Calculated properties

When the (010) face of ordered Hf$_{0.5}$Ti$_{0.5}$Si (space group P2$_{1}$/m) (slab thickness = 3.7 Å) is calculated with GGA-PBE, the density of states within about 0.2 eV of the Fermi level is 0.699 states/eV per atom.
When the (001) face of pyrolusite (manganese dioxide) (slab thickness = 7.1 Å) is calculated with GGA-PBEsol (remark: not the ground state), the density of states within about 0.2 eV of the Fermi level is 0.576 states/eV per atom, the spin polarisation near the Fermi level is 38.22 % and the largest spin moment on one atom is 2.633 μB.